DFT results

Crystal & Symmetry & Theory & Result \\
\hline
francium manganese iodide (Fr2MnI6) & Fm-3m & r²SCAN+U+rVV10 & permittivity at 633 nm (ε1) 2.7; permittivity at 633 nm (ε2) 0.36 \\
C17H21N & P-1 & r²SCAN+rVV10 & volume 8 Å³/atom \\
calcium tin bromide (Ca2SnBr6) & P-31m & r²SCAN+rVV10 shifted to the HSE06 gap & refractive index at 589 nm (across c) 2.07; refractive index at 589 nm (along c) 2.00 \\
NiMn(PO4)2 & R3 & r²SCAN+U & shear modulus 70.8 GPa; Young's modulus 180 GPa; Poisson ratio 0.27; density 3.69 g/cm³; hydrostatic bulk modulus 133 GPa; universal anisotropy index 0.00 \\
tantalum rhodium indium antimonide (Ta2Rh2InSb) & I-42d & DFT-r2SCAN & nearest neighbours (Rh–Sb) 2.63 Å; nearest neighbours (Ta–Rh) 2.66 Å; nearest neighbours (Rh–In) 2.70 Å \\
calcium palladium nitride (Ca6Pd2N) & P2_1/c & DFT-r2SCAN & formation energy -0.6 eV/atom \\
barium vanadium oxide (Ba8V7O22) & C2/m & r²SCAN+U & mean Bader charge (Ba) 1.61 e; mean Bader charge (V) 2.07 e; mean Bader charge (O) -1.25 e \\
intermetallic Ti2MnAg & P4/mmm & DFT-r2SCAN & mean Bader charge (Ti) 1.14 e; mean Bader charge (Mn) -1.38 e; mean Bader charge (Ag) -0.90 e \\
YCu3(OH)6Cl3 & P-3m1 & r²SCAN shifted to the HSE06 gap & onset of direct absorption at 1 per μm 4.03 eV; theoretical onset above band gap 0.06 eV; onset of direct absorption at 10 per μm 4.44 eV; direct absorption at 589 nm 0.00 per μm; efficiency of an ideal solar cell 0.5 μm thick by direct absorption 0.0 % \\
rubidium manganese hydride (Rb3MnH8) & P6_3mc & DFT-r2SCAN & effective density of valence states at 300 K 7.4e+20 per cm³; distance to the next valence band of its spin 0.48 eV; distance to the valence top of the other spin 0.00 eV \\
KBBr4 & Pmn2_1 & r²SCAN+rVV10 & electron mass (along b) 0.62 m_e; electron mass (along a) 2.1 m_e; electron mass (along c) 7.7 m_e \\
strontium scandium tin oxide (Sr2ScSnO6) & Fm-3m & DFT-r2SCAN & states at the Fermi level 0.43 per eV per atom \\